Simulation summary

1. AlCl3(ads) → AlCl2(ads) + Cl(ads) on Al-terminated Al3Ta(110), N(CH3)2-precovered at 3.6 nm⁻², 1.4 nm² surface supercell: harmonic transition-state theory on rev-vdW-DF2 (remark: this method missed its lab check on clean surfaces' barriers; no saddle, and the path may rise further; may be too fast, as any rise to the separated fragments isn't counted) log10(k1/s⁻¹), forward step, T = 200 °C 3.0, log10(k1/s⁻¹), forward step, T = 300 °C 4.7, log10(k1/s⁻¹), forward step, T = 400 °C 5.8, log10 of the reactive sticking coefficient at 300 °C, neglecting site blocking by the layer 0.0
2. interstitial H in amorphous Sn-Zn oxide (Sn:Zn = 2:1), charge -1, with H bonded to Sn at 1.80 Å, Sn at 2.00 Å, and 2.37 Å from the nearest O: r²SCAN (remark: a learned potential made the glass; this method's wavenumbers just missed their lab check) maximum harmonic vibrational wavenumber of H 1700 cm⁻¹, H Bader charge -0.47 e
3. zinc blende Al0.75Sc0.25N with Si on 8.33% of the cation sites and C on 8.33% of the anion sites, stress-free, one quasi-random Al32Sc12Si4C4N44 cell: r2SCAN+rVV10 (remark: not checked against measurements) ΔE relative to wurtzite 102.8 meV per formula unit
4. first transition state in the aqueous cleavage of the Si-H bond of Si(SiH3)3-H (a cluster model of silicon) by F⁻, 6 further explicit waters, etchant at 1 mol/L, associative path; at this point: Si-F forms: B3LYP-D4/C-PCM internuclear distance of the scissile Si–H bond to the leaving group 1.484 angstrom, imaginary frequency (absolute value) 50 cm⁻¹, incipient Si–F bond length 2.036 angstrom, angle between the forming bond and the leaving-group bond 83 °